{"compound": "Sc2TeSe", "space_group": "R3m", "system": "I substituting for Te, 1 in 7", "method": "DFT-r2SCAN", "lattice parameter a [Å]": 3.900, "c-axis lattice parameter [Å]": 20.74, "⟨d⟩ from the doped site to its 6 NNs [Å]": 3.069, "per-atom volume change ΔV/V0 [%]": 0.421}
{"compound": "Bi2PdY6", "space_group": "P-62m, no. 189", "system": "(10-10)-oriented surface, 14.5 Å film", "method": "DFT-r2SCAN", "vacuum work function [eV]": 3.02}
{"compound": "IrTa", "space_group": "Pmma, no. 51", "system": "Mn dopant on a Ta site (site 2 of 2), 1 in 12", "method": "DFT-r2SCAN", "near-Fermi-level density of states (DOS, window half-width ≈ 0.4 eV) [states/eV per atom]": 0.702, "spin polarisation in the vicinity of the Fermi level [%]": -3.03, "total spin moment per cell [Bohr magnetons]": 3.151, "maximum spin magnetic moment on a single atom [Bohr magnetons]": 3.670}
{"compound": "Sn7BeMn4", "space_group": "Imm2, no. 44", "system": "far pair", "method": "SOGGA", "remark": "doubtful", "total spin moment per cell [Bohr magnetons]": 16.9}